Computed values

Compound & Space group & Method & Electron mass (at 4° from a) [m_e] & Electron mass (along b) [m_e] \\
\hline
Tl2Ni(SeO3)2 & C2/m & r²SCAN+U+rVV10 & 11 & 29 \\